formula; symmetry; case; functional; remark; result
NbSi₂ (niobium disilicide); #180; Nb interstitial; r2SCAN; "not checked against measurements; a lower path may exist"; "in-plane migration volume ΔV_m (basal plane) 5.2 Å3; in-plane attempt frequency ν* (Vineyard), basal plane 2.6 THz; absolute value of the imaginary vibrational frequency at the transition state for diffusion within the basal plane 2.4 THz"
the reaction RhF6(g) + 3 CH3CH(CH3)OH(g) → Rh(s) + 3 CH3C(CH3)O(g) + 6 HF(g); -; -; optB88-vdW//rev-vdW-DF2; this method missed its lab check, putting depositions too far uphill; "ZPE-uncorrected reaction energy (electronic energies only) -4.87 eV; reaction free energy at 200 °C with each gas at 1 bar -8.89 eV; reaction free energy at 300 °C with each gas at 1 bar -9.66 eV; reaction free energy at 400 °C with each gas at 1 bar -10.42 eV"
gaseous Mo(iPrCp)H; -; name: hydrido(isopropylcyclopentadienyl)molybdenum; ωB97M-V//ωB97X-D3(BJ); a ground state's spin is unsure; spin multiplicity of the ground state 3
amorphous In-Ga-Zn oxide (In:Ga:Zn = 1:2:1); -; Zn atom (bonded to 5 O at 1.90 to 2.30 Å), defect-free, quenched sample 2; r2SCAN with semicore states; "such values missed their lab check; a learned potential made the glass"; ⁶⁷Zn quadrupolar coupling constant C_Q -28.6 MHz
amorphous InGaZnO4 (cooled at 270 K/ps); -; "O atom (bonded to 2 In and 1 Zn; 3.00 Å from the defect) at interstitial H (charge -1; as H on metal; nearest metals In at 1.7 Å, Zn at 3.0 Å, Ga at 3.2 Å, Zn at 3.4 Å and Zn at 3.5 Å)"; LAK on r2SCAN geometries; "such values missed their lab check; a learned potential made the glass; usually not the lowest form at this charge"; oxygen-17 quadrupolar coupling C_Q 5.51 MHz
single H atom inserted into amorphous Ni₅₀Zr₅₀; -; averaged over structural models, ZPE neglected; r2SCAN; "this method missed its lab check on diffusion barriers; the glass itself settled at a site, which makes this unsure; for H in metallic glasses such barriers are mostly above the measured ones; a learned potential made the glass"; activation energy for diffusion Q_d 0.72 eV
Al₂O₃ on arsenic-terminated (001) In₀.₅Ga₀.₅As; -; "As atom (bonded to 1 Ga at 2.47 Å, 1 As at 2.49 Å and 1 In at 2.65 Å; 2.3 Å from the defect's centre; 1.0 Å into the In0.5Ga0.5As from the interface) at a regular As-As bond with added H (charge +1; 1.4 Å into the In0.5Ga0.5As from the interface) in a stack"; r2SCAN ΔSCF on HSE06 geometries; "atoms' shifts narrowly missed their lab check; one small model of the interface; the alloy is an ordered stand-in"; ΔBE (As 3d, same atom, with defect minus without) 0.14 eV
reaction Al(CH3CH(CH3)O)* → Al* + CH3CH(CH3)O* on Al-terminated γ-TiAl(110); -; -; rev-vdW-DF2; this method puts whole depositions too far uphill; ΔE_rxn (species adsorbed separately) 0.39 eV
fluorinated bixbyite In2O3(111), with 3.4 F per nm²; -; 1.78 nm² cell; HSE06-D3(BJ)//r2SCAN+rVV10; -; "vacuum-referenced valence-band maximum (VBM) of the slab -7.94 eV; conduction band minimum of the slab relative to vacuum -4.98 eV"
α-alumina; -; P substitutional on Al, charge +1, spin 1/2, about C3 symmetry, nucleus: Al with 6 O at 1.84 to 1.96 Å, 3.17 Å from the atom with the most spin, mean of 3 alike; DD-PBE0 on HSE06 geometries; this charge is never the stable one; "²⁷Al C_Q 4.47 MHz; integrated spin magnetization in the atom's Voronoi volume 0.002 electrons"
Ru (ruthenium); #194; F in an interstitial site at an edge ⟨a⟩ dislocation on the prismatic plane, b = 1/3⟨11-20⟩, line direction [0001], slip plane (11̄00), one defect per 8.5 Å of dislocation line; PBEsol; -; "nearest-neighbor distance of F in the bulk 1.92 Å; net charge on the fluorine atom from Löwdin population analysis, in the bulk -0.33 e"
gaseous SbEtCl2⁺; -; doublet, cation of: dichloro(ethyl)antimony; ωB97X-D3(BJ); -; zero-point energy 1.835 eV
the gas-phase dissociation Ta(SiMe3)F4 → TaF4 + SiMe3; -; -; r2SCAN-D4//ωB97X-D3(BJ); not checked against measurements; dissociation energy at 0 K 2.41 eV
H atom transfer from adsorbed SiHBr₂ to the Si-terminated (112) surface of tetragonal WSi₂, leaving SiBr₂*; -; -; harmonic transition-state theory on RPBE//rev-vdW-DF2; -; "log10 of the rate constant of the forward reaction in s⁻¹ at 200 °C 6.9; log10 of the rate constant of the forward reaction in s⁻¹ at 300 °C 7.8; log10 of the rate constant of the forward reaction in s⁻¹ at 400 °C 8.5; log10 of the backward rate constant in site⁻¹ s⁻¹ at 300 °C and unit coverages 6.1"
a free-standing (111) film of 8 cation layers cut from polar orthorhombic (Pca21) HfO2; -; polar axis c, with 4 H2O taken up on each face per 45 Å² cell; r2SCAN+rVV10; "not checked against measurements; includes the effect of the field from its faces' net charge"; "surface excess energy per unit area relative to the parent crystal and gaseous H₂O at 0 K, averaged over both sides -0.028 J/m²; energy with respect to the bulk monoclinic (P21/c) phase and isolated H₂O at 0 K 39.9 meV per cation"
gas-phase silylation Ni(acac)2 + Si2H6 → Ni(SiH3)(acac) + SiH3OC(CH3)(CHC(CH3)(O)); -; acac: acetylacetonate; ωB97M-V//ωB97X-D3(BJ); "not checked against measurements; a ground state's spin is unsure"; "enthalpy change from reactants to products at 298 K 102.3 kJ/mol; ΔG of reaction at 100 °C and 1 bar 91.4 kJ/mol; ΔG of reaction at 200 °C and 1 bar 88.8 kJ/mol; ΔG of reaction at 300 °C and 1 bar 86.3 kJ/mol; ΔG of reaction at 400 °C and 1 bar 83.9 kJ/mol"
amorphous In-Ga-Zn oxide (In:Ga:Zn = 3:1:1); -; "O vacancy holding one H (charge -1; with two electrons trapped on metals)"; r2SCAN; "not checked against measurements; a learned potential made the glass; without the cell's charged background, about 0.2 eV higher per unit of positive charge; with the core hole its sign may differ; most sites may ionize in a larger cell; some sites include a lasting rearrangement of the glass; most sites are probably less stable than at charge +1"; "site-averaged initial-state chemical shift of the O 1s binding energy (mean for neighbouring O atoms up to 4 Å from the defect, relative to their own defect-free values, 9 defect sites) -0.08 eV; initial-state chemical shift of the O 1s binding energy (average for neighbouring O atoms up to 4 Å from the defect, relative to their own defect-free values, lower end of the range over 9 sites) -0.18 eV; O 1s core-level shift ΔE_B in the initial-state approximation, averaged over all O within 4 Å of the defect and referenced to those atoms without the defect (highest value among 9 sites) 0.07 eV"
rhombohedral phosphorus; -; at the r2SCAN equilibrium geometry; LAK + Boltzmann transport with a constant mean free path; "the same calculation in r2SCAN missed its lab check; without dispersion, so weakly bound layers or chains may lie too far apart; the mean Hall coefficient's sign depends on the scattering that is assumed"; "apparent carrier conc. n_Hall at 295 K (from magnitude of avg. R_H) 0.395 ×10²² cm⁻³; Hall mobility μ_H at 295 K per nanometer of mean free path 2.91 cm² V⁻¹ s⁻¹"
gas-phase dissociative electron attachment e⁻ + RhCp(CO)(PMe3) → RhCp(CO)⁻ + PMe3; -; -; B2GP-PLYP-D3(BJ)//ωB97X-D3(BJ); not checked against measurements; reaction threshold energy from thermochemistry at 0 K 1.26 eV
a-In-Zn-O (cation ratio In:Zn = 1:3); -; O atom (neighbours Zn at 1.89 Å (which has 4 O), Zn at 1.94 Å (4 O), Zn at 1.98 Å (4 O), Zn at 2.08 Å (4 O)), defect-free quenched configuration #2; HSE06 ΔSCF on r2SCAN geometries; "not checked against measurements; a learned potential made the glass"; O 1s core-level shift (CLS) from the mean O binding energy in the pristine film 0.52 eV
the gas-phase ion-pair formation e⁻ + Htfac → CF3C(OH)CHCO⁻ (rearranged) + CH3⁺ + e⁻; -; parent molecule: trifluoroacetylacetone (enol); r2SCAN-D4//ωB97X-D3(BJ); not checked against measurements; reaction threshold energy from thermochemistry at 0 K 10.25 eV
gaseous ZrH4; -; name: zirconium tetrahydride; ωB97X-D3(BJ); -; "zero-point energy 0.604 eV; lowest harmonic vibrational frequency 535 cm⁻¹; highest harmonic frequency 1784 cm⁻¹"
hydroxylated (1̄11) surface of monoclinic ZrO₂, with 4.5 bridging OH groups per nm²; -; reaction O-H* + butanal → O-(butanal·H)*, 1.33 nm² of surface per supercell; optB88-vdW//r2SCAN+rVV10; r2SCAN+rVV10 missed its lab check on barriers; energy of the transition state with respect to the separated reactants -0.46 eV
a-Si₃N₄ with an areal density of 4.3 per nm² for NH₂ and 4.3 per nm² for NH; -; "bis(cyclopentadienyl)dimethylhafnium adsorbed on a full inhibitor layer of butanal (bound by butanal → C4H8O*; 0.9 per nm²), 1.16 nm² of surface per supercell"; transition-state theory on optB88-vdW//r2SCAN+rVV10; "not checked against measurements; one patch of a glass that a learned potential made; the slab has a lower form; with estimated vibrations"; "Arrhenius activation energy E_a,des for desorption of the intact molecule, T = 250 °C 0.98 eV; lg(k_des/s⁻¹), molecular desorption, T = 150 °C 6.1; lg(k_des/s⁻¹), molecular desorption, T = 250 °C 8.3; lg(k_des/s⁻¹), molecular desorption, T = 350 °C 9.8"
isolated Ag atom on suspended single-layer h-BN containing a hexavacancy whose 6 edge atoms are each passivated by one H; -; as-landed position, N_sheet = 72 with PBC; r2SCAN+rVV10; -; "HOMO energy relative to the vacuum level on the atom's side -4.52 eV; energy of the lowest unoccupied state referenced to the atom-side vacuum level -3.38 eV"
[Cu(H₃SiO₄)(H₂O)](aq); -; "linear, singlet, ligand bound by 1 O, protonated at O ×3; ligand, in any protonation state: silicate"; ωB97M-V/SMD//B3LYP-D4 with 12 explicit outer waters; -; net IAO charge on the outer-sphere waters 0.05 e
gaseous GaMe2(dmp); -; name: (3-dimethylaminopropyl)dimethylgallium; binary-encounter-Bethe (BEB) theory on Hartree-Fock orbitals with an ωB97M-V threshold; not checked against measurements; "maximum total ionisation cross section by electron impact 24.1 Å²; electron kinetic energy at the ionisation cross-section peak (E_peak) 76 eV"
splitting of surface-bound MoF₆ into surface-bound MoF₅ and one fluorine adatom on the (001) face of beta-Mo₂N terminated by molybdenum and nitrogen; -; -; optB88-vdW//rev-vdW-DF2; this method puts whole depositions too far uphill; ΔE_rxn (species adsorbed separately) -2.19 eV
Cu (copper); #225; cleavage along a (111) plane doped with V at Cu sites, V coverage 4.52 atoms nm⁻² or 1 per 4 primitive 1×1 cells, no net cell charge, cleavage through a 2.06 Å interlayer gap; PBEsol on rescaled r2SCAN geometries; the same calculation in r2SCAN missed its lab check; "E_seg per V atom (bulk → relaxed cleavage surface, negative values weaken cohesion) 0.17 eV; relative change in relaxed work of separation with respect to the pure crystal 3.7 %"
the aqueous cleavage of the Si-C bond of Si(CH3)2(OH)-CH3 (a cluster model of a low-k organosilicate) by HF; -; 3 further explicit waters, etchant at 1 mol/L, an alternative to the lowest path found, direct path with no adduct; ωB97M-V/C-PCM//B3LYP-D4; this method missed its lab check; overall free-energy barrier ΔG‡ (25 °C, largest climb from the reactants or any earlier minimum) 181.8 kJ/mol
hexagonal gallium nitride; -; Fe interstitial; HSE06; "a lower state may be missing; a further charge may be stable; this method missed its lab check"; lower end of the stable charge-state range 0.00 e
anatase titanium dioxide; #141; Cu substitutional on Ti, ground-state configuration in each charge state; HSE06; "the supercell may bias an open shell's anisotropy; not checked against measurements"; "linear strain dependence of the formation energy under in-plane biaxial tension on (001), defect charge -1, Fermi level pinned at the valence band edge -65 meV/%; dE^f/dε under [100] uniaxial tension, charge state -1, E_F = E_V -26 meV/%"